crystal; symmetry; system; method; computed band gap [eV]
Sc4GeS3; I4/mmm; (100) surface, 7.8 Å film; r²SCAN; 0.00
AuCsTe; -; (001) thin film, ~14 Å thick, outermost Cs replaced by Na; HSE06; 1.55
La3RhSe2; -; (001) film, about 9 Å thick (on the ordered crystal's own axes), with S for the outermost Se; BEEF-vdW; 0.00
K2CuAgHf2S6; Amm2; -; r²SCAN; 1.14